Computed values

| formula | space group | functional | Pd-4d N(EF) per eV per Pd atom | Au-5d N(EF) per eV per Au atom | Sn-5s N(EF) per eV per Sn atom | Sn-5p N(EF) per eV per Sn atom |
|---|---|---|---|---|---|---|
| tetragonal Au4Pd4Sn | I4/mmm | r²SCAN | 0.37 | 0.11 | 0.15 | 0.39 |